Simulation summary

When a neutral Au-on-Mg antisite in Ca3Mg2Au3 (P63/mcm) (32-atom cell) is calculated with GGA-PBEsol, the electronic density of states near the Fermi level (within about 0.4 eV) is 0.529 states/eV per atom.
When a neutral Li interstitial in TlNiGaF6 (P312) (27-atom cell, from the pure elements) is calculated with HSE (remark: doubtful: it includes the strain energy of another functional's geometry), the formation energy E_f is -0.04 eV.